Calculated properties

cubic YSc3O6 [Ia-3, cubic] by r²SCAN -> m_e* 1.10 m_0
trigonal CsKSeO3 [P-3m1, trigonal] by r²SCAN -> m_e* 1.80 m_0
Cs3MoF6 [Fm-3m] by r2SCAN+U -> m_e* 0.47 m_0
hexagonal W3Se4S2 [P-6m2, hexagonal] by r2SCAN+rVV10 -> m_e* 0.43 m_0
orthorhombic CsCdPdF6 [Imma, orthorhombic] by r²SCAN -> m_e* 2.70 m_0
monoclinic K3Eu(PO4)2 [P21/m, monoclinic] by r²SCAN -> m_e* 18.00 m_0
triclinic C16H15ClN2O2S [P-1, triclinic] by r2SCAN+rVV10 -> m_e* 15.00 m_0
triclinic MgIn2(BO3)2 [P-1, triclinic] by r²SCAN -> m_e* 0.85 m_0
monoclinic RbCuIrBr6 [C2, monoclinic] by r2SCAN+rVV10 -> m_e* 9.70 m_0
monoclinic GdMoO5 [P21/c, monoclinic] by r²SCAN -> m_e* 3.70 m_0
rhombohedral SrAl2As2O7 [R32, rhombohedral] by r²SCAN -> m_e* 1.40 m_0
orthorhombic BaLaCuO3 [Cmcm, orthorhombic] by r²SCAN -> m_e* 1.60 m_0